Within HSE, Si substituting for C in CsPbCO3F (space group P-6m2) (1 in 6) (remark: doubtful: the cell's symmetry or starting geometry may have kept it from a lower structure) is found to have an average distance from the impurity site to the 3 nearest atoms of 1.561 angstrom and a per-atom volume change ΔV/V0 of 2.582 %.